Simulation summary

- Co3Ni2ZnSi9 [C2/c], far pair: r²SCAN+rVV10 electronic density of states near the Fermi level (within about 0.4 eV) 0.301 states/eV per atom